Calculated properties

Formula & Symmetry & Case & Method & Remark & Result \\
\hline
sublimation 1/2 Yb2(dme)2(C3HF6O)6(s) → YbC13F18H13O5(g) (C3HF6O has SMILES [O-]C(C(F)(F)F)C(F)(F)F) & - & P21/c molecular crystal, primitive cell of 2 formula units, disorder represented by an ordered model & PBE0-D4//rev-vdW-DF2 & the same calculation in rev-vdW-DF2 missed its lab check on differences between like compounds & static sublimation energy (no vibrations) 161.8 kJ/mol; sublimation enthalpy at 298 K (estimated as the static energy minus 2RT) 156.9 kJ/mol \\
P substituting for Ru at the coincidence interface of RuAl(110) with Ti(0001) & - & one solute atom per 1.26 nm², matched at 10:18 surface cells, rotated by 5.3°, Ti strained by -2.2% and -4.2% & r²SCAN & not checked against measurements; an idealized interface, with no sites tried inside the Ti; the conductor would break within itself first & free-surface segregation energy from a substitutional site in bulk RuAl (negative if bound) (solute on the RuAl fracture surface) -2.00 eV \\
a-In-Ga-O (cation ratio In:Ga = 1:2) & - & Ga atom (bonded to 4 O; 3.10 Å from the defect) at an O vacancy (charge +2; the missing O was bonded to 3 Ga; nearest metals Ga at 2.2 Å, Ga at 2.6 Å, Ga at 2.6 Å, Ga at 3.1 Å and Ga at 3.2 Å) & r²SCAN & not checked against measurements; a learned potential made the glass; includes a lasting rearrangement of the glass; without the cell's charged background, about 0.2 eV higher per unit of positive charge; with the core hole its sign may differ & initial-state Ga 1s binding-energy shift (relative to its element's mean in the defect-free film) 0.22 eV; initial-state Ga 1s binding-energy shift (relative to the same atom without the defect) 0.07 eV \\
C_i near the a-HfO$_{2}$/a-InGaZn$_{4}$O$_{7}$ interface & - & on the amorphous HfO$_{2}$ side of interface 2 at 0.4 Å, 3 O neighbours in the +4 state and 2 O + 1 Zn in the +2 state & HSE & one site in one model & net spin moment (charge state +3) 1 μB; length of the C atom's shortest bond, to O (charge state +3) 1.307 Å; intrinsic atomic orbital (IAO) charge of the C atom (charge state +3) 0.46 e; largest Hirshfeld spin of one atom, on C (charge state +3) 0.50 μB \\
HfO$_{2}$/SiO$_{2}$/Si$_{0.75}$Ge$_{0.25}$(001) (channel strained to Si) & - & O atom (bonded to 2 Si at 1.68 Å with an angle of 158°; 1.2 Å from the defect's centre; 0.5 Å into the Si0.75Ge0.25 from the Si0.75Ge0.25/SiO2 interface at the channel's upper face) at a Si vacancy (charge 0; 1.7 Å into the Si0.75Ge0.25 from the Si0.75Ge0.25/SiO2 interface at the channel's upper face) in a stack & HSE06 ΔSCF & atoms' shifts narrowly missed their lab check; one small model of the interface; the alloy is an ordered stand-in; atoms move off their sites & core-level O 1s binding-energy shift (relative to the same atom without the defect) 0.02 eV \\
hexagonal La$_{2}$O$_{3}$ & - & defect pair of Sr incorporated on the La sublattice and Zr incorporated on the La sublattice, charge 0, atom: Zr with 5 O at 2.04 to 2.20 Å, part of the defect & r²SCAN & - & Bader charge of Zr (ground state) 2.53 e \\
cubic W & Pm$\bar{3}$n & Pd diffusion via vacancies, on the W sublattice, in a pair with one W vacancy & r²SCAN & this method missed its lab check on differences between solutes & activation energy of diffusion with equilibrium vacancies 6.76 eV; activation energy of diffusion at a fixed vacancy concentration 3.00 eV \\
a regular Si-Si bond near the interface of SiO2 on Si(001) (model 2) & - & 1.9 Å into the Si from interface 1, total charge 0, reaction: Si-Si + NH3 → Si-NH2 + H-Si & RPBE + transition-state theory with a kT/h prefactor & one path at one site in one model; an end point may not be fully relaxed; more than one step, with one saddle converged; not checked against measurements & log10 of the zero-point-corrected reverse rate per second (at 125 °C) -9.3; log10 of the zero-point-corrected reverse rate per second (at 400 °C) 0.0 \\